When Nb2Pd2Pt [Cmcm] is calculated with SevenNet-0 (machine-learned potential), the arithmetic mean of the Voigt and Reuss shear moduli is 23.60 GPa, the Hill-averaged Young's modulus is 67.58 GPa, the maximum phonon frequency at Γ (simulation cell) is 164.2 1/cm, the Voigt-Reuss-Hill Poisson ratio ν_VRH is 0.432, the aggregate compressional wave velocity V_P is 4.064 km s⁻¹ and the aggregate shear-wave velocity V_S is 1.408 km s⁻¹.

We ran PET-OMat-S (machine-learned potential) on CrFeYSi2 [I-4m2] and found that its arithmetic mean of the Voigt and Reuss shear moduli is 66.89 GPa, its Hill-averaged Young's modulus is 169.4 GPa, its elastic tensor component C11 is 184.7 GPa, its elastic tensor component C12 is 87.63 GPa, its elastic tensor component C13 is 88.67 GPa and its elastic tensor component C33 is 186.5 GPa.

When Mg6STe5 [C2/m] is calculated with HSE06, the arithmetic mean of the Voigt and Reuss shear moduli is 35.33 GPa, the Hill-averaged Young's modulus is 86.94 GPa, the Voigt-Reuss-Hill Poisson ratio ν_VRH is 0.230, the aggregate compressional wave velocity V_P is 4.681 km s⁻¹, the aggregate shear-wave velocity V_S is 2.771 km s⁻¹ and the Debye temperature (elastic) is 314.5 K.

When MoTaHf2Si2 [Pmc2_1] is calculated with SevenNet-l3i5 (machine-learned potential), the arithmetic mean of the Voigt and Reuss shear moduli is 63.18 GPa, the Hill-averaged Young's modulus is 168.8 GPa, the Voigt-Reuss-Hill Poisson ratio ν_VRH is 0.336, the aggregate compressional wave velocity V_P is 4.785 km s⁻¹, the aggregate shear-wave velocity V_S is 2.379 km s⁻¹ and the Debye temperature (elastic) is 308.5 K.

We ran MACE-MPA-0 (machine-learned potential) on Al3AgNi2 [P4/mmm] and found that its arithmetic mean of the Voigt and Reuss shear moduli is 48.41 GPa, its Hill-averaged Young's modulus is 128.7 GPa, its elastic tensor component C11 is 185.5 GPa, its elastic tensor component C12 is 101.6 GPa, its elastic tensor component C13 is 101.5 GPa and its elastic tensor component C33 is 154.3 GPa.

When Be2SrP2 [I4/mmm] is calculated with PET-MAD-S 1.6+D3(BJ) (machine-learned potential), the arithmetic mean of the Voigt and Reuss shear moduli is 49.73 GPa, the Hill-averaged Young's modulus is 122.0 GPa, the elastic tensor component C11 is 191.5 GPa, the elastic tensor component C12 is 10.09 GPa, the elastic tensor component C13 is 34.59 GPa and the elastic tensor component C33 is 131.9 GPa.

When CuPdNi2Mn2 [I4/mmm] is calculated with MACE-MPA-0 (machine-learned potential), the arithmetic mean of the Voigt and Reuss shear moduli is 41.32 GPa, the Hill-averaged Young's modulus is 113.6 GPa, the maximum phonon frequency at Γ (simulation cell) is 244.2 1/cm, the Mn2Pd3Cu–Mn2Ni3Cu mixing energy (P4/mmm endmembers as reference) is 47.47 meV atom⁻¹, the Voigt-Reuss-Hill Poisson ratio ν_VRH is 0.374 and the aggregate compressional wave velocity V_P is 4.954 km s⁻¹.

We ran PET-OMat-S (machine-learned potential) on Ga3InP3Sb [P3m1] and found that its arithmetic mean of the Voigt and Reuss shear moduli is 30.56 GPa, its Hill-averaged Young's modulus is 78.05 GPa, its elastic tensor component C11 is 103.8 GPa, its elastic tensor component C12 is 39.86 GPa, its elastic tensor component C13 is 26.16 GPa and its elastic tensor component C33 is 134.3 GPa.

We ran PET-OMat-S (machine-learned potential) on WMn2Ga [P4/mmm] and found that its arithmetic mean of the Voigt and Reuss shear moduli is 95.21 GPa, its Hill-averaged Young's modulus is 249.9 GPa, its elastic tensor component C11 is 335.5 GPa, its elastic tensor component C12 is 145.0 GPa, its elastic tensor component C13 is 171.8 GPa and its elastic tensor component C33 is 350.4 GPa.

When BiSbGeO5 [Cm] is calculated with MACE-MPA-0+D3(BJ) (machine-learned potential), the arithmetic mean of the Voigt and Reuss shear moduli is 37.97 GPa, the Hill-averaged Young's modulus is 94.23 GPa, the maximum phonon frequency at Γ (simulation cell) is 771.6 1/cm, the Bi2GeO5–Sb2GeO5 mixing energy (Cmc21 endmembers as reference) is -1.112 meV atom⁻¹, the Voigt-Reuss-Hill Poisson ratio ν_VRH is 0.241 and the aggregate compressional wave velocity V_P is 4.018 km s⁻¹.

We ran PET-MAD-S 1.6 (machine-learned potential) on Au4CaP2 [P4_2/mnm] and found that its arithmetic mean of the Voigt and Reuss shear moduli is 16.61 GPa, its Hill-averaged Young's modulus is 46.99 GPa, its elastic tensor component C11 is 116.7 GPa, its elastic tensor component C12 is 93.90 GPa, its elastic tensor component C13 is 71.99 GPa and its elastic tensor component C33 is 121.4 GPa.

We ran PET-OMAD-S (machine-learned potential) on BaSbAsP [Cm] and found that its arithmetic mean of the Voigt and Reuss shear moduli is 19.05 GPa, its Hill-averaged Young's modulus is 48.52 GPa, its maximum phonon frequency at Γ (simulation cell) is 417.0 1/cm, its BaAs2P–BaSb2P mixing energy (C2/m endmembers as reference) is 14.03 meV atom⁻¹, its Voigt-Reuss-Hill Poisson ratio ν_VRH is 0.274 and its aggregate compressional wave velocity V_P is 3.398 km s⁻¹.

We ran PBEsol on IrLi2Na2O4 [C2/m] and found that its arithmetic mean of the Voigt and Reuss shear moduli is 40.17 GPa, its Hill-averaged Young's modulus is 102.2 GPa, its largest single-site spin moment (m_max) is 0.518 Bohr magnetons, its Voigt-Reuss-Hill Poisson ratio ν_VRH is 0.272, its aggregate compressional wave velocity V_P is 4.953 km s⁻¹ and its aggregate shear-wave velocity V_S is 2.773 km s⁻¹.

When Ni5Pd2Co7 [P3m1] is calculated with EAM (force field), the arithmetic mean of the Voigt and Reuss shear moduli is 60.15 GPa, the Hill-averaged Young's modulus is 161.1 GPa, the elastic tensor component C11 is 257.6 GPa, the elastic tensor component C12 is 145.7 GPa, the elastic tensor component C13 is 104.2 GPa and the elastic tensor component C33 is 282.1 GPa.

We ran MACE-MPA-0 (machine-learned potential) on Pd4Ca3SrP4 [Pmm2] and found that its arithmetic mean of the Voigt and Reuss shear moduli is 33.59 GPa, its Hill-averaged Young's modulus is 87.68 GPa, its maximum phonon frequency at Γ (simulation cell) is 289.2 1/cm, its Voigt-Reuss-Hill Poisson ratio ν_VRH is 0.305, its aggregate compressional wave velocity V_P is 4.840 km s⁻¹ and its aggregate shear-wave velocity V_S is 2.562 km s⁻¹.

When Al2Au2U [Cmme] is calculated with SevenNet-0 (machine-learned potential) (remark: not the ground state), the arithmetic mean of the Voigt and Reuss shear moduli is 25.16 GPa, the Hill-averaged Young's modulus is 70.15 GPa, the elastic tensor component C11 is 139.8 GPa, the elastic tensor component C12 is 90.34 GPa, the elastic tensor component C13 is 102.3 GPa and the elastic tensor component C33 is 126.2 GPa.